Computed values

clean ruthenium (0001) surface, ordered monolayer of the phosphonic acid C4H11O3P (R-PO(OH)2 → RPO3* + H2, R = butyl), 4.54 molecules per nm², 2 per cell
functional: BEEF-vdW on rev-vdW-DF2 geometries
remark: this kind of calculation missed its lab check; such changes were mostly too negative
WF shift vs. uncoated substrate: -0.98 eV

bare Cu(111), ordered monolayer of the carboxylic acid C19H38O2 (R-COOH → RCOO* + ½ H2, R = octadecyl), 3.64 molecules per nm², 1 per cell
functional: BEEF-vdW on rev-vdW-DF2 geometries
remark: this kind of calculation missed its lab check; such changes were mostly too negative
WF shift vs. uncoated substrate: -0.75 eV

clean tungsten (110) surface, ordered monolayer of the phosphonic acid C11H25O3P (R-PO(OH)2 → RPO3H* + ½ H2, R = undecyl), 3.54 molecules per nm², 1 per cell
functional: rev-vdW-DF2
remark: this kind of calculation missed its lab check; such changes were mostly too negative
WF shift vs. uncoated substrate: -2.03 eV

bare α-Al2O3(0001), ordered monolayer of the sulfonic acid C6H6O3S (R-SO3H → RSO3* + H*, R = phenyl, H* on a surface anion), 3.41 molecules per nm², 2 per cell
functional: r²SCAN+rVV10 on rev-vdW-DF2 geometries
remark: this kind of calculation missed its lab check; such changes were mostly too negative
work function change upon coating (vacuum level shift, no band bending): -0.53 eV